First-principles data

With DFT-r2SCAN, we obtain for a (110)-oriented V<sub>2</sub>Au<sub>3</sub> surface (space group P4/nmm) (9.3 Å film) (remark: not the ground state; doubtful) a work function of 4.52 eV.

With optB86b-vdW, we obtain for the (110) surface of ScHfP2 (space group I41/amd) (9.2 Å film) a work function of 4.02 eV.

With DFT-r2SCAN, we obtain for a (11-20)-oriented InGaTe surface (space group P3m1) (6.2 Å film) a work function of 3.77 eV.

Calculations on the (11-20) surface of chromium aluminium carbide (Cr<sub>2</sub>AlC) (space group R-3m) (4.2 Å film) with DFT-r2SCAN yield a work function of 4.25 eV.

In the lab, In (I4/mmm) shows a work function of 4.09 eV (polycrystal, photoelectric effect). With DFT-r2SCAN, we obtain for the (001) surface of indium metal (In) (space group P4<sub>1</sub>32) (6.0 Å film) a work function of 4.02 eV.

With DFT-PBEsol, we obtain for a (10-10) film of ScPd2Sn (about 12 Å thick (on the ordered crystal's own axes), with Ag for the outermost Pd) a work function of 3.83 eV.

Calculations on the (11-20) surface of BaHfAs2 (space group R-3m) (6.0 Å film) with DFT-r2SCAN yield a work function of 3.37 eV.

With vdW-DF-cx, we obtain for a (11-20) surface slab of TaTiSi<sub>2</sub> (about 7 Å thick ({110} on the underlying cubic axes), with C for the outermost Si) a work function of 4.81 eV.

Calculations on a (001)-oriented Pt<sub>2</sub>Cu<sub>5</sub> surface (space group C2/c) (17.0 Å film) with HSE03 yield a work function of 4.61 eV.

Calculations on a (10-10)-oriented Pd<sub>2</sub>NiSb<sub>6</sub> surface (space group P-31m) (22.9 Å film) with DFT-PBEsol yield a work function of 4.64 eV.

Calculations on a (11-20)-oriented Sc<sub>2</sub>AuGa<sub>3</sub> surface (space group P3m1) (8.6 Å film) with r²SCAN+SOC yield a work function of 4.34 eV.

With DFT (LDA), we obtain for a (001) film of CoPt (about 7 Å thick) a work function of 5.86 eV.

Calculations on a (001) surface slab of RhSb (about 10 Å thick) with DFT-HSE06 (remark: doubtful) yield a work function of 4.80 eV.

With DFT-r2SCAN, we obtain for the (0001) surface of Ru5Ni2 (space group R-3m) (14.8 Å film) a work function of 5.34 eV.

Calculations on a two-dimensional crystal of ZrSnS<sub>2</sub>Te<sub>2</sub> (space group Pm) (3 layers) with r²SCAN+D3(BJ) (remark: doubtful) yield a work function of 5.61 eV.

With DFT-HSE06, we obtain for a (10-10)-oriented ZrTiN<sub>2</sub> surface (space group P-3m1) (3.6 Å film) (remark: doubtful) a work function of 3.42 eV.

Calculations on a (100)-oriented SrRuIrGa<sub>2</sub> surface (space group I-4m2) (10.6 Å film) with DFT-HSE06 yield a work function of 3.93 eV.

Calculations on a (10-10)-oriented Nb<sub>2</sub>Ni<sub>3</sub>Si Laves phase surface (12.5 Å film) with vdW-DF3-opt2 yield a work function of 4.39 eV.

With DFT-PBEsol, we obtain for a (110)-oriented TaMo<sub>3</sub> surface (space group Fm-3m) (13.4 Å film) a work function of 4.59 eV.

Calculations on a (11-20) surface slab of CuO<sub>2</sub>Br (about 9 Å thick (on the ordered crystal's own axes), with Co for the outermost Cu) with DFT-r2SCAN (remark: doubtful) yield a work function of 5.96 eV.

Calculations on a (110)-oriented NbMo<sub>3</sub> surface (space group Fm-3m) (11.2 Å film) with DFT (LDA) yield a work function of 4.74 eV.

Calculations on a (100)-oriented Ta<sub>3</sub>NbP<sub>4</sub> surface (space group Imm2) (8.2 Å film) with HSEsol yield a work function of 4.22 eV.

Calculations on a (110)-oriented Cu<sub>3</sub>BiSe<sub>4</sub> surface (space group Pmn2<sub>1</sub>) (10.4 Å film) with DFT (LDA) yield a work function of 5.09 eV.

With DFT (LDA), we obtain for Al replacing Sn in a sheet of ZrSnS<sub>2</sub>Se<sub>2</sub> (under -0.5% of biaxial strain in its plane, 25% Al) (remark: doubtful) a work function of 6.47 eV.